{"formula": "Li on a SiGe(110) substrate", "xc": "r2SCAN", "specific interface energy γi [J/m²]": -1.24}
{"formula": "1L-SnS/Pt(111)", "xc": "r²SCAN+rVV10", "remark": "the sheet didn't stay whole", "rigid work of separation [J/m²]": 1.933, "interface distance d [Å]": 2.332, "work function Φ of the contact [eV]": 5.897, "VL shift on addition of the two-dimensional layer [eV]": -1.734}
{"formula": "TaSi2 on a Si(100) substrate, with interfacial Se", "xc": "r²SCAN with HSE06 band edges", "remark": "this method failed its lab check", "φBn [eV]": 0.41, "φBp [eV]": 0.71}
{"formula": "P41212 SiO2(001) on P-1 Ca2V2O7(100)", "xc": "r²SCAN+rVV10 with HSE06 band edges", "ΔEv (SiO2 relative to Ca2V2O7) [eV]": -0.48, "ΔEc (SiO2 relative to Ca2V2O7) [eV]": 2.56}
{"formula": "I4/m Ti4O5(001) grown on Pm-3m LiTl(100)", "xc": "r²SCAN+rVV10", "W_sep [J/m²]": 1.31, "d_min (film–substrate) [Å]": 1.90, "contact potential difference [eV]": -0.44}
{"formula": "Sb substituting for Si at the Si(111)/SiO2 interface (graded model)", "case": "sheet concentration of 0.65×10¹⁴ atoms/cm²", "xc": "r2SCAN", "remark": "a nearly equal site gives another shift; includes band bending; an idealized interface; this method failed its lab check", "dopant-induced potential step at the SiO2/Si interface (positive when SiO2 bands rise relative to Si) [eV]": -0.47}
{"formula": "P6_3/mmc AuSn(0001)/R-3m CaUO4(01-12)", "xc": "r²SCAN+rVV10 with HSE06 band edges", "remark": "this method failed a lab check: a barrier's change between two metals on one substrate", "φBn [eV]": 0.50, "φBp [eV]": 3.08}
{"formula": "film of I222 Ag2BaSnSe4(010) on F-43m CdS(111)A", "xc": "r²SCAN+rVV10 with HSE06 band edges", "ΔEv (Ag2BaSnSe4 relative to CdS) [eV]": 1.64, "ΔEc (Ag2BaSnSe4 relative to CdS) [eV]": 0.41}